Simulation summary

Q: What does HSE06 give for Mg2ZnTe3 [Cc]?
A: The computed minimum direct energy gap is 2.850 eV.

Q: What does HSE06 give for a (010)-oriented ScLa3O6 surface [Amm2] (t_film = 14.0 Å) (remark: doubtful: the cell's symmetry or starting geometry may have kept it from a lower structure)?
A: The computed minimum direct energy gap is 3.811 eV.